NH2 adsorbed on Ir(111) precovered with 1.2 (Cp) per nm², 1.61 nm² cell | rev-vdW-DF2 | minimum adsorbate–surface N–Ir distance 2.10 Å | intramolecular N–H bond length of the adsorbed species 1.02 Å
amorphous In-Ga-Zn oxide (In:Ga:Zn = 2:3:1), O atom (neighbours Ga at 1.84 Å (which has 4 O), Zn at 1.90 Å (4 O), In at 2.05 Å (3 O); 2.58 Å from the defect) at an O vacancy holding one H (charge -1; as H on metal; the missing O was bonded to 3 In; nearest metals In at 1.8 Å, In at 2.3 Å, In at 2.5 Å, Zn at 2.9 Å and Ga at 3.0 Å) | r2SCAN ΔSCF (remark: not checked against measurements; a learned potential made the glass; metals trap two of the electrons, and in HSE06 such forms are almost never as stable as charge +1; without the cell's charged background, about 0.2 eV higher per unit of positive charge) | E$_{B}$(O 1s) − ⟨E$_{B}$(O 1s, defect-free film)⟩ -0.20 eV
gas-phase reaction Mo(N(CH3)2)4 + C6H5OH → Mo(OC6H5)(N(CH3)2)3 + HN(CH3)2, second reactant: a molecular model of a phenolic hydroxyl; surface modeled: an oxidised carbon mask, or a resist | transition-state theory with Eckart tunneling on PW6B95-D3(BJ)//ωB97X-D3(BJ) (remark: not checked against measurements; overstated, as the saddle lies below the reactants) | log₁₀ of the second-order rate constant (cm³ molecule⁻¹ s⁻¹) in the infinite-pressure limit at 100 °C -14.8 | log₁₀ of the second-order rate constant (cm³ molecule⁻¹ s⁻¹) in the infinite-pressure limit at 200 °C -15.0 | log₁₀ of the second-order rate constant (cm³ molecule⁻¹ s⁻¹) in the infinite-pressure limit at 300 °C -15.1 | log₁₀ of the second-order rate constant (cm³ molecule⁻¹ s⁻¹) in the infinite-pressure limit at 400 °C -15.1
SiO$_{2}$ on Si$_{0.75}$Ge$_{0.25}$(110) coherently strained to Si, Si dangling bond (backed by three Si, a centre of the Pb family) with P in place of the Si near the interface, z = 1.0 Å into Si$_{0.75}$Ge$_{0.25}$, with z = 0 at interface 1 | HSE06 hybrid DFT (remark: one site in one model) | spin-only total magnetic moment of the supercell, charge state 0 0.00 μB | shortest bond distance from the P atom, to a neighbouring Si, charge state 0 2.286 Å | IAO charge on the phosphorus atom (q = 0) -0.30 e
elementary step Zn(C$_{2}$H$_{5}$)$_{2}$* → Zn(C$_{2}$H$_{5}$)* + C$_{2}$H$_{5}$* on Mo(110) at an Br precoverage of 5.3 nm⁻², 1.12 nm² surface supercell | harmonic transition-state theory on RPBE//rev-vdW-DF2 (remark: the layer rearranges into a higher form than its reference, and a lower one may exist; may be too fast, as any rise to the separated fragments isn't counted) | base-10 logarithm of the reaction probability per incident gas molecule at 300 °C, if not blocked by the layer -9.9
Al(CH$_{3}$)$_{2}$I on Al-terminated D0₂₃-ZrAl$_{3}$(110) | r2SCAN+rVV10//rev-vdW-DF2 (remark: the same calculation in rev-vdW-DF2 missed its lab check; some starts fell apart, so it may be short-lived) | surface binding energy of the adsorbate, E$_{b}$ (negative if bound) -1.61 eV | formation energy referenced to solid Al and gas-phase CH$_{4}$, HI and H$_{2}$ -1.27 eV
the aqueous half-reaction [WO2F2(OH)2]²⁻ + H⁺ + e⁻ ⇌ [WOF2(OH)3]²⁻ | LC-ωPBE-D3(BJ)/SMD//B3LYP-D4 with no outer waters (remark: the same calculation in ωB97M-V/SMD missed its lab check; the method's mean absolute error on like measurements is 0.44 V) | standard reduction potential vs. SHE -0.42 V
amorphous Ga-Zn oxide (Ga:Zn = 2:1), Zn atom (neighbours O at 1.91, 1.96, 1.98 and 2.14 Å; nearest metal Ga at 3.17 Å; 2.46 Å from the defect) at interstitial H (charge +1; as a hydroxyl; nearest metals Ga at 2.4 Å, Zn at 2.5 Å, Zn at 2.6 Å, Ga at 2.8 Å and Ga at 3.1 Å) | LAK ΔSCF on r2SCAN geometries (remark: not checked against measurements; a learned potential made the glass; without the cell's charged background, about 0.2 eV higher per unit of positive charge) | E$_{B}$(Zn 2p) − ⟨E$_{B}$(Zn 2p, defect-free film)⟩ 0.63 eV